## vanadium(IV) oxide(R), (101) slab, 11.9 Å thick film
GGA-PBEsol results
workfunction: 4.9 eV
measured: VO2 (P21/c): work function 4.81 eV